DFT results

Formula; Case; Method; Shortest O(adsorbate)-Ni(surface) bond length [Å]
OH on clean Ni(111); molecular adsorption, coverage 1.20 nm⁻²; RPBE; 1.99